diffusion of C through the fcc Cu lattice by r2SCAN meta-GGA (remark: this method missed its lab check) -> energy of the substitutional C above the most stable state of C there 1.00 eV, energy of the interstitial C above the most stable state of C there 0.00 eV
C diffusion along the Σ3 (111)[1-10] symmetric tilt grain boundary in bcc W by RPBE (remark: the same calculation in r2SCAN missed its lab check) -> energy of the substitutional C above the most stable state of C there 1.89 eV, energy of the interstitial C above the most stable state of C there 0.00 eV
C diffusion along the Cu(111)/Al-terminated α-Al2O3(0001) coincidence interface, near-coincidence 13:4 cell, rotated through 13.9°, Al2O3 layer under -4.2% and -4.2% in-plane strain by RPBE (remark: the same calculation in r2SCAN missed its lab check; an idealized interface; the cell's two interfaces act on each other across the thin layer) -> energy of the substitutional C above the most stable state of C there 0.21 eV, energy of the interstitial C above the most stable state of C there 0.00 eV